Simulation summary

| compound | symmetry | system | functional | remark | calculated band-gap energy [eV] |
|---|---|---|---|---|---|
| Zr4PtIn3 | P4/mmm, no. 123 | - | DFT (PBEsol) | - | 0.00 |
| Ta2BSe2 | R-3m | sheet, 1 layer | DFT-LDA | - | 0.00 |
| Ba4Zn2In | R-3m, no. 166 | - | HISS | - | 0.00 |
| Sc5Pt4Ga (110) | P4/mmm, no. 123 | thickness t = 4.6 Å | hybrid DFT (HSE06) | - | 0.00 |
| Al2BAs3 (100) | I-4m2, no. 119 | thickness t = 9.4 Å | DFT (PBEsol) | - | 0.00 |
| Ga2SeS | P2/m, no. 10 | - | HISS | - | 2.46 |
| CuBiSF2 | Cmcm | (110) surface, 3.7 Å film | HISS+SOC | - | 3.76 |
| Cd4S3Te (010) | Cm, no. 8 | thickness t = 10.6 Å | r²SCAN+rVV10 | - | 1.90 |
| HfAgCuIn | - | (110)-oriented film, ~14 Å thick, outermost Ag replaced by Au | hybrid DFT (HSE06) | - | 0.00 |
| TiPtSe4 | C2/m | sheet, 3 layers | HSE06+D3 | - | 1.07 |
| Fe5Pt4Pd | P4/mmm | (101) surface, 10.6 Å film | HSE03 | - | 0.00 |
| ZrIr4Sn6 | - | (001) film, about 10 Å thick (on the ordered crystal's own axes), with Ge for the outermost Sn | hybrid DFT (HSE06) | - | 0.00 |
| SnSi8C (010) | Cm, no. 8 | thickness t = 5.6 Å | DFT (PBEsol) | - | 0.00 |
| Ba4N2ClI | C2/m | - | DFT (PBEsol) | doubtful: it relaxed to a cell whose proportions differ from the given one's by over 8% | 0.93 |
| SrPtIn | - | (001) film, about 14 Å thick (on the ordered crystal's own axes) | hybrid DFT (HSE06) | - | 0.00 |
| Zr2PtPdGa2 | Amm2, no. 38 | - | r²SCAN+SOC | - | 0.00 |
| TiTa | P4/nmm, no. 129 | - | r²SCAN+rVV10 | - | 0.00 |
| chalcopyrite GaAlAs2 (110) | - | thickness t = 6.0 Å | hybrid DFT (HSE06) | - | 0.90 |
| NaPrS2 | Fddd, no. 70 | - | DFT (PBEsol) | - | 0.00 |
| Sc5S2 (001) | C2/c, no. 15 | thickness t = 15.5 Å | DFT (PBEsol) | - | 0.00 |
| Ba2MgF6 | I4/mmm, no. 139 | - | hybrid DFT (HSE06) | - | 9.07 |
| Ti3WRu4 (11-20) | R-3m, no. 166 | thickness t = 10.8 Å | hybrid DFT (HSE06) | - | 0.00 |
| KPbBi (11-20) | P63mc, no. 186 | thickness t = 9.3 Å | HSE03 | - | 0.00 |
| Na2TlPO4 (100) | I-42m, no. 121 | thickness t = 14.1 Å | HISS+SOC | - | 3.67 |
| Ge3Cl8 | P21/c | - | DD-RSH-CAM+SOC | - | 3.56 |
| K3RbCdP2 | R3m | - | hybrid DFT (HSE06) | - | 1.39 |
| Cs2LiFeCl6 | - | (110)-oriented film, ~14 Å thick, outermost Cl replaced by Br | DFT (PBEsol) | doubtful: the gap is so narrow that the bands may be crossed or inverted | 0.05 |
| HfSn2S6 | P-31m, no. 162 | nanosheet, 1-layer-thick film | HISS | - | 2.37 |
| In5NP2As2 (010) | Cm, no. 8 | thickness t = 4.1 Å | HISS | - | 2.67 |
| CuBSSe | I212121, no. 24 | - | HSE03+SOC | - | 2.35 |
| MgCu2SiSe4 | I-42m, no. 121 | - | GAM | - | 1.11 |
| MgS | Cmc21, no. 36 | - | GW (G0W0 from r²SCAN) | - | 5.33 |